First-principles data

* MoSrF6 (R-3), O substituting for F, 16.7% O: DFT-LDA density of electronic states g(E) within roughly 0.4 eV on either side of the Fermi level 0.133 states/eV per atom, spin polarisation of the electronic states near the Fermi level 30.43 %, net magnetic moment of the simulation cell (spin only) 1 μB, maximum site-projected spin moment 0.834 μB
* Al2CuRh3 (P4/mmm): rev-vdW-DF2 density of electronic states g(E) within roughly 0.4 eV on either side of the Fermi level 0.589 states/eV per atom
* PdPt2Fe8Mn (Pm): HSE06 hybrid DFT (remark: not the ground state) density of electronic states g(E) within roughly 0.4 eV on either side of the Fermi level 0.336 states/eV per atom, spin polarisation of the electronic states near the Fermi level -52.01 %, maximum site-projected spin moment 4.003 μB
* Zn2SbNi3O8 (R-3m), In substituting for Zn, 1 in 4: r2SCAN meta-GGA (remark: not the ground state) density of electronic states g(E) within roughly 0.4 eV on either side of the Fermi level 0.185 states/eV per atom, spin polarisation of the electronic states near the Fermi level 77.45 %, net magnetic moment of the simulation cell (spin only) 11 μB, maximum site-projected spin moment 1.571 μB